Calculated properties

| Crystal | Method | Remark | d_TS(ad–Ru), shortest, lowest-barrier hop [Å] | Adatom height at the transition state of the easiest hop, relative to the clean surface's outermost atom [Å] | q_Bader at the saddle point of the easiest hop [e] | Magnitude of the adatom's Hirshfeld magnetic moment (spin only) at the easiest hop's transition state [μ_B] |
|---|---|---|---|---|---|---|
| single platinum adatom on a pseudomorphic ruthenium monolayer on platinum (111) | DFT (PBEsol) | the added element's arrangement is assumed | 2.41 | 1.76 | -0.36 | 0.00 |